1. Be₂SiO₄ [No. 58]: r2SCAN theoretical density 3.59 g/cm3, energy relative to competing phases 157 meV per atom, cohesive energy per atom 6.23 eV per atom; vs lab value: Be2SiO4 (R-3): density = 2.96 g/cm³
2. La2ZnBi4 [P-4m2]: r2SCAN theoretical density 9.03 g/cm3, energy relative to competing phases -6 meV per atom, cohesive energy per atom 3.40 eV per atom, density of states at the Fermi energy 0.31 per eV per atom
3. CePd₃Al₆ [No. 191]: PBE theoretical density 5.93 g/cm3, energy relative to competing phases 157 meV per atom, cohesive energy per atom 4.19 eV per atom, density of states at the Fermi energy 0.72 per eV per atom
4. CaCoIr [No. 74]: r2SCAN theoretical density 9.54 g/cm3, energy relative to competing phases 36 meV per atom, cohesive energy per atom 4.91 eV per atom, density of states at the Fermi energy 0.57 per eV per atom
5. Na₂SrC [No. 225]: r2SCAN+rVV10 theoretical density 3.24 g/cm3, cohesive energy per atom 1.97 eV per atom
6. TiBeSi [P63/mmc]: PBE theoretical density 3.70 g/cm3, energy relative to competing phases -7 meV per atom, cohesive energy per atom 5.06 eV per atom, density of states at the Fermi energy 0.26 per eV per atom
7. YCr₃(BO₃)₄ [No. 155]: PBE theoretical density 4.03 g/cm3, energy relative to competing phases 14 meV per atom, cohesive energy per atom 6.35 eV per atom
8. Sr₂LaFe₂O₇ [No. 139]: r2SCAN theoretical density 5.90 g/cm3, energy relative to competing phases 7 meV per atom, cohesive energy per atom 5.69 eV per atom, density of states at the Fermi energy 0.05 per eV per atom
9. Na₃MgNbO₅ [No. 13]: r2SCAN theoretical density 3.90 g/cm3, energy relative to competing phases 30 meV per atom, cohesive energy per atom 5.07 eV per atom
10. K₃Pb₁₃ [No. 202]: r2SCAN theoretical density 7.54 g/cm3, energy relative to competing phases 137 meV per atom, cohesive energy per atom 2.48 eV per atom, density of states at the Fermi energy 0.68 per eV per atom
11. ScNiSi [P4/nmm]: r2SCAN theoretical density 4.77 g/cm3, energy relative to competing phases 85 meV per atom, cohesive energy per atom 5.27 eV per atom, density of states at the Fermi energy 0.51 per eV per atom
12. Cs2O [P42/nmc]: PBE theoretical density 4.60 g/cm3, energy relative to competing phases 79 meV per atom, cohesive energy per atom 2.42 eV per atom; vs lab value: Cs2O (R-3m): cohesive energy = 2.58 eV per atom (heats of formation); Cs2O (hexagonal, R-3m): density = 4.65 g/cm³ (298 K)
13. CsKAuP [No. 40]: r2SCAN theoretical density 5.17 g/cm3, energy relative to competing phases 25 meV per atom, cohesive energy per atom 2.65 eV per atom
14. ZrNBr [Pmmn]: r2SCAN+rVV10 theoretical density 4.77 g/cm3, energy relative to competing phases 43 meV per atom, cohesive energy per atom 5.99 eV per atom
15. Fe11Rh2Pt3 [Pm-3m]: r2SCAN theoretical density 11.13 g/cm3, energy relative to competing phases 31 meV per atom, cohesive energy per atom 5.14 eV per atom, density of states at the Fermi energy 0.68 per eV per atom
16. NbNiB₂ [No. 62], treated as non-magnetic: r2SCAN theoretical density 7.52 g/cm3, cohesive energy per atom 6.54 eV per atom, density of states at the Fermi energy 0.23 per eV per atom